{"formula": "Mg2In12Sn10PTe23", "sg": "Imm2", "case": "(103) surface", "xc": "r2SCAN", "H2O adsorption energy ΔE_ads in the molecular state from r2SCAN [eV]": -0.81}